First-principles data

monoclinic Ba$_{2}$S$_{4}$Ti in P2$_{1}$/m, No. 11, substitutional Cl impurity at the S site (ClS), lattice site 2e (0.63, 0.25, 0.95), growth environment where the defect forms most readily by r²SCAN+rVV10 with HSE06 band edges (remark: further charges may be stable) → formation energy with Fermi level in mid gap 0.68 eV
monoclinic AlCaO$_{5}$Ta in C2/c, No. 15, substitutional Ti impurity at the Ta site (TiTa), at the defect's most favorable μ limit by r²SCAN with HSE06 band edges (remark: further charges may be stable) → formation energy with Fermi level in mid gap 0.32 eV
orthorhombic CdCu$_{2}$GeS$_{2}$Se$_{2}$ in Fmm2, No. 42, substitutional In impurity at the Cd site (InCd), at the defect's most favorable μ limit by r²SCAN with HSE06 band edges → formation energy with Fermi level in mid gap 0.33 eV
tetragonal AlAs$_{3}$In$_{2}$ in I-4m2, No. 119, Al vacancy (VAl), at the defect's most favorable μ limit by r²SCAN+rVV10 with HSE06 band edges → formation energy with Fermi level in mid gap 2.47 eV
Tb3CuSnS7 in P63, Cu vacancy, in the growth that favours it most by r²SCAN with HSE06 band edges → formation energy with Fermi level in mid gap 0.46 eV
BiI3 in P-31m, interstitial I, in equilibrium with the phases into which the crystal would decompose by r²SCAN+rVV10 with HSE06 band edges → formation energy with Fermi level in mid gap 1.99 eV
monoclinic Cu$_{2}$Ga$_{2}$SSe$_{3}$ in C2, No. 5, Cu-on-Ga antisite defect (CuGa), at the defect's most favorable μ limit by r²SCAN with HSE06 band edges (remark: further charges may be stable) → formation energy with Fermi level in mid gap 0.45 eV
monoclinic BiIn$_{3}$S$_{4}$ in Cc, No. 9, substitutional Ni impurity at the Bi site (NiBi), at the defect's most favorable μ limit by r²SCAN+rVV10 with HSE06 band edges → formation energy with Fermi level in mid gap 0.63 eV
Bi(HSeO3)(SeO3) in Cc, F on O's site, site 4a at 0.22 0.33 0.62, in the growth that favours it most by r²SCAN+rVV10 with HSE06 band edges (remark: further charges may be stable) → formation energy with Fermi level in mid gap 1.19 eV
AgInTe2 in I-42d, F on Te's site, in the growth that favours it most by r²SCAN+rVV10 with HSE06 band edges → formation energy with Fermi level in mid gap 1.53 eV
alpha-C$_{3}$Mg$_{2}$, substitutional B impurity at the C site (BC), Wyck. 2a, frac. coords. 0 0 0, most defect-favoring growth limit by r²SCAN with HSE06 band edges (remark: further charges may be stable) → formation energy with Fermi level in mid gap 0.41 eV
orthorhombic AsPSiZn in I2$_{1}$2$_{1}$2$_{1}$, No. 24, substitutional O impurity at the P site (OP), at the defect's most favorable μ limit by r²SCAN with HSE06 band edges (remark: further charges may be stable) → formation energy with Fermi level in mid gap 2.05 eV
monoclinic AsP$_{3}$Sn$_{2}$Zn$_{2}$ in C2, No. 5, substitutional C impurity at the P site (CP), Wyckoff position 2b at (0, 0.78, 0.5), most favourable chemical potential limit for the defect by r²SCAN with HSE06 band edges → formation energy with Fermi level in mid gap 2.24 eV
rhombohedral Ga$_{4}$HgSb$_{4}$Te in R3m, No. 160, Ga-on-Hg antisite defect (GaHg), at the defect's most favorable μ limit by r²SCAN+rVV10 with HSE06 band edges → formation energy with Fermi level in mid gap 0.07 eV
In2TiO5 in Pnma, In vacancy, site 4c at 0.1 0.25 0.08, in the growth that favours it most by r²SCAN with HSE06 band edges (remark: further charges may be stable) → formation energy with Fermi level in mid gap 4.59 eV
monoclinic CaF$_{8}$In$_{2}$ in C2/m, No. 12, substitutional Zr impurity at the In site (ZrIn), at the defect's most favorable μ limit by r²SCAN with HSE06 band edges (remark: further charges may be stable) → formation energy with Fermi level in mid gap -1.58 eV